DFT results

## O vacancy with Mg in place of Hf beside it near the interface of amorphous HfO2 on amorphous In2O3, 0.0 Å from interface 1 on the amorphous HfO<sub>2</sub> side
HSE06 hybrid DFT results
remark: one site in one model; shallow levels aren't counted
stable charge state at the VBM of amorphous In<sub>2</sub>O<sub>3</sub>: 2 e
defect charge state with the Fermi level at the conduction band edge of amorphous In<sub>2</sub>O<sub>3</sub>: 0.00 e